At the HSE level, the Ge-Zr pair (Ge_Si–Zr_Si) in low quartz (SiO2) (charge -1, spin 1/2, about C1 symmetry, nucleus: Zr with 5 O at 1.92 to 2.57 Å, part of the defect, 3.15 Å from the atom with the most spin) (remark: a lower, rearranged state exists; the isotropic part lacks core polarization) shows an axial hyperfine parameter b of ⁹¹Zr (defined by A∥ = a + 2b) of -0.29 MHz.
At the level of a mean-field microkinetic model on optB88-vdW//rev-vdW-DF2 (worse than guessing on published processes), two-step platinum thermal ALD on a Pt(111) substrate with a Pt(CH3)2(COD)–H2 pulse sequence (doses: 10 Pa for 2 s then 100 Pa for 10 s, with 5 s purges, cod: 1,5-cyclooctadiene) (remark: this model missed its lab check; the precursor already loosens a ligand as it lands; the model has no sink for the precursor's carbon, so any that stays limits growth; no growth of Pt, with solid C favoured; that may be false, as this functional puts deposition too far uphill) shows a net growth per cycle of platinum at a deposition temperature of 200 °C of 0.00 atoms/nm² and a net growth per cycle of platinum at a deposition temperature of 300 °C of 0.00 atoms/nm².